Rh4Zn3Al [I4/mmm] was studied in HSE06 (remark: without LO-TO splitting), where its highest Γ-point phonon frequency equals 312 1/cm.

TiIrGe [P-6m2] (+0.75% uniaxial strain along [0001]) was studied in rVV10, where its electronic DOS in a window of about ±0.2 eV centered on the Fermi energy equals 0.706 states/eV per atom and its mean carrier speed at the Fermi energy equals 4.002 10⁵ m/s.

MoCo2 [Fd-3m] was studied in EAM (force field), where its vL (polycrystal) equals 5.451 km/s, its isotropic aggregate VS equals 2.779 km/s and its θD^el equals 393.9 K.

SnCl2 [C2/m] was studied in LDA (VWN), where its theoretical direct band gap equals 2.250 eV. Experimentally, SnCl2 (Pnma) has a band gap of 3.9 eV.

Within MS-PBEl, ScAuGe [P6_3mc] (under uniaxial strain of +1% in the [11-20] direction) is found to have an electronic DOS in a window of about ±0.2 eV centered on the Fermi energy of 0.290 states/eV per atom.

Within AM05+U, ZnGdPtGe2 [I-4m2] is found to have a net magnetic moment μ of 1.42 μ_B/atom.

CsK2BiF6 [R3] (P = 3 GPa) was studied in GW (G₀W₀@r2SCAN), where its theoretical direct band gap equals 7.721 eV.

Ni3In [I4/mmm] was studied in AM05, where its electronic DOS in a window of about ±0.2 eV centered on the Fermi energy equals 1.334 states/eV per atom and its mean carrier speed at the Fermi energy equals 1.860 10⁵ m/s.

chalcopyrite MgGeAs2 was studied in Hartree-Fock, where its theoretical E_gap equals 7.05 eV.

KNaN2Cl [C2/m] was studied in PET-MAD-S 1.6 (machine-learned potential), where its shear modulus (VRH average) equals 14.28 GPa, its modulus of elasticity (Hill average) equals 35.45 GPa, its largest normal-mode wavenumber at the simulation cell's Brillouin-zone center equals 1941 1/cm, its mixing energy relative to K2N2Cl and Na2N2Cl in the C2/m structure equals 16.63 meV/atom, its Poisson's ratio νH in the Hill approximation equals 0.241 and its vL (polycrystal) equals 4.471 km/s.

HfGeS4 [I4_1/a] was studied in HSE06, where its theoretical E_gap equals 0.92 eV.

Ti2Ru2C3 [C2/m] was studied in PBEsol, where its electronic DOS in a window of about ±0.2 eV centered on the Fermi energy equals 0.627 states/eV per atom, its shear modulus (VRH average) equals 99.77 GPa, its modulus of elasticity (Hill average) equals 258.3 GPa, its Poisson's ratio νH in the Hill approximation equals 0.294, its vL (polycrystal) equals 6.917 km/s and its isotropic aggregate VS equals 3.733 km/s.